Simulation summary

Formula; Symmetry; Theory; Remark; Mixing enthalpy with respect to I-4 Na2CdTiO4 and I-4 Li2CdTiO4 [meV/atom]
NaLiCdTiO4; I-4; MS-PBEl; doubtful: the cell and its end members may not have kept one structure; -2.001